Simulation summary

Cleavage fracture on a (0001) plane decorated with Ru_Co substitutional defects in Co (#194) (4.78 Ru per nm² or 1 per 4 primitive cells of the plane, neutral cell, cut between atomic planes 1.98 Å apart) was studied in PBEsol, where its max. atomic magnetic moment (rigid opening displacement δ = 0.25 Å) equals 1.76 Bohr magnetons, its max. atomic magnetic moment (rigid opening displacement δ = 0.45 Å) equals 1.78 Bohr magnetons, its max. atomic magnetic moment (rigid opening displacement δ = 0.54 Å) equals 1.78 Bohr magnetons, its max. atomic magnetic moment (rigid opening displacement δ = 0.65 Å) equals 1.79 Bohr magnetons, its max. atomic magnetic moment (rigid opening displacement δ = 0.9 Å) equals 1.79 Bohr magnetons and its max. atomic magnetic moment (rigid opening displacement δ = 1.4 Å) equals 1.79 Bohr magnetons.
Within PBEsol on rescaled r²SCAN geometries, an isolated 0.44 nm thick (100) slab of CoSi (#198) (8 atomic layers, both faces Co/Si-terminated and cut 0.87 Å above the next Co/Si layer) (remark: the relaxation wasn't fully converged; functionals differ widely on its moments) is found to have a highest atom-resolved magnetic moment of 0.00 Bohr magnetons.